* clean (10-10) facet of GaN, ordered monolayer of the thiol C4H10S (R-SH → RS* + H*, R = butyl, H* on a surface anion), Γ = 3.04 molecules nm⁻², 1/cell: rev-vdW-DF2 number of gauche bonds in the tails 0 per cell, mean number of bonds to the surface 1 per molecule, bond length from the molecule's S to the surface's Ga 2.24 Å